Calculated properties

| formula | case | theory | remark | most-stable-site segregation energy, bulk RuAl same-site reference, negative when bound [eV] |
|---|---|---|---|---|
| Zn_Al substitution at the Σ3 (111)[1-10] STGB in CsCl-type RuAl | GB solute coverage = 1.62 atoms nm⁻² | r²SCAN | not checked against measurements | -0.70 |